Computed values

Task: estimate the rev-vdW-DF2 result for Si2 adsorbed on Si-terminated tetragonal MoSi2(112) (remark: this method missed its lab check; the surface itself rearranges).
Answer: formation energy (against SiH4(g) and H2(g)) -0.43 eV

Task: estimate the r²SCAN+rVV10 result for HfO2 in the tetragonal P42/nmc phase with 18.8% germanium substitution on the cation sublattice (stress-free, one quasi-random Hf26Ge6O64 cell) (remark: the tetragonal cell is distorted, and is tetragonal only on average).
Answer: mean Bader charge of Ge 2.52 e, mean Bader charge of Hf 2.73 e and mean Bader charge of O -1.35 e